## Zn4Pd2GaAl (P-6m2)
HSE06 results
DOS near E_F (about ±0.2 eV): 0.189 states/eV per atom

## C₂GaGeV₄ (P6̄m2, hexagonal)
LAK results
calculated E_gap: 0.00 eV

## alpha-GeS, [010], [001] shear strain component = +1.8%
r²SCAN+rVV10 results
average nearest-neighbour interatomic distance: 2.416 Å
d_min(S–first shell): 2.416 Å
maximum distance from S to its first-shell neighbors: 2.435 Å

## ZrTa2C3 (I4/mmm), +2.4% uniaxial strain along [100]
PBEsol results
DOS near E_F (about ±0.2 eV): 0.302 states/eV per atom
energy difference ΔE with respect to the unstrained lattice: 8.980 meV per atom
uniaxial stress (tension positive): 10.38 GPa